{"compound": "Al6AsNSb4", "space_group": "No. 5", "system": "neutral native nitrogen interstitial, 36-site supercell", "method": "r²SCAN", "largest displacement of a host atom [Å]": 0.930}
{"compound": "In3NPSb", "space_group": "No. 8", "system": "neutral antimony vacancy (site 1 of 2), 36-atom cell, chemical potentials of the pure elements", "method": "r2SCAN+D3(BJ)", "ΔEf [eV]": 0.65}
{"compound": "Zr3Ti3GeSi2", "space_group": "P-62m", "system": "(10-10) surface, 12.2 Å film", "method": "HSE", "work function φ [eV]": 3.54}
{"compound": "orthorhombic ruthenium diboride", "system": "substitutional aluminum impurity at the ruthenium site, on 1 of 8 sublattice sites", "method": "GGA-PBEsol", "energy of substitution [eV]": 1.75}
{"compound": "3R-copper indium oxide", "system": "substitutional germanium impurity at the oxygen site, on 1 of 26 sublattice sites", "method": "GGA-PBEsol", "calculated HOMO-LUMO gap [eV]": 0.087}
{"compound": "spodumene (AlLiO6Si2)", "system": "(001) facet, film thickness 9.8 Å", "method": "HSE", "calculated E_gap [eV]": 5.00}
{"compound": "La2O2Sb", "space_group": "No. 139", "system": "(101) facet, film thickness 11.5 Å", "method": "r2SCAN+SOC", "remark": "doubtful: the cells may differ in a second way, such as a distortion that only some of them made, so their differences needn't come from the stated change", "electronic density of states near the Fermi level (within about 0.2 eV) [states/eV per atom]": 0.100}
{"compound": "FeAuSb4", "space_group": "P21/c", "system": "(010) surface, 6.4 Å film", "method": "PBEsol+DMFT", "maximum PM-phase persistent d-shell moment [Bohr magnetons]": 0.586, "maximum instantaneous local moment of a d shell [Bohr magnetons]": 1.731, "mass enhancement factor": 1.401}
{"compound": "TaMoO4", "space_group": "Cmmm", "system": "(100) surface, 3.5 Å film", "method": "BEEF-vdW", "electronic density of states near the Fermi level (within about 0.2 eV) [states/eV per atom]": 0.775}
{"compound": "MoV3", "space_group": "No. 225", "system": "(110) facet, film thickness 6.4 Å", "method": "WC", "work function φ [eV]": 4.44}
{"compound": "Ca3UO6 (tricalcium uranate)", "space_group": "No. 148", "system": "substitutional scandium impurity at the calcium site, on 1 of 12 sublattice sites", "method": "GGA-PBEsol", "unit-cell edge length a [Å]": 9.528, "lattice parameter c [Å]": 11.29, "⟨d⟩ from the doped site to its 6 NNs [Å]": 2.170, "relative variation of the volume per atom [%]": -1.405}
{"compound": "Cu2Ni4Pt", "space_group": "No. 2", "method": "r2SCAN+rVV10", "remark": "doubtful: it includes the strain energy of another functional's geometry", "mixing enthalpy with respect to R-3 PtNi6 and R-3 PtCu6 [meV per atom]": 43.28}